SrPdAu4 (space group P-6m2, #187) by GGA-PBEsol (remark: without LO-TO splitting) => maximum zone-center phonon frequency (no LO-TO splitting) 197 cm-1
SrMgCu2Si2 (space group P-3m1, #164) by HSEsol => stiffness matrix element C33 114.8 GPa, stiffness matrix element C44 42.60 GPa, ν (Hill average) 0.221, longitudinal sound speed in the polycrystalline material 5.665 km/s, isotropic aggregate V_S 3.392 km/s, θ_D from elastic constants 426.6 K
Ca3Cd2Al (space group P4/mmm) by r²SCAN => unit-cell edge length a 3.784 Å, unit cell dimension c 11.35 Å, crystallographic density D_x 3.803 g/cm3, average distance from each atom to its closest neighbor 3.266 Å, mean separation ⟨d⟩ between cadmium and its 14 closest neighbors 3.507 Å
Sc4Ti2MgZnN2 (space group I4/mmm) by HISS => calculated band gap 0.00 eV